Q: What does HSE give for Co2Ge2NbV in #6?
A: The computed max. energy gap near EF is 1.541 eV and the computed ε(lowest unoccupied) − ε(highest occupied) is 1.541 eV.

Q: What does r²SCAN give for H3Sn2PCO3Cl2 in #2?
A: The computed max. energy gap near EF is 3.775 eV and the computed ε(lowest unoccupied) − ε(highest occupied) is 3.775 eV.

Q: What does HSE give for a Cd-on-Ga substitution (CdGa) (site 3 of 6) in AlAs4Ga6P3 in #8 (1 of 18 replaced) (remark: doubtful)?
A: The computed max. energy gap near EF is 1.445 eV.

Task: estimate the vdW-DF-cx result for As3K2 in #69.
Answer: computed max. energy gap near EF 0.432 eV and computed ε(lowest unoccupied) − ε(highest occupied) 0.432 eV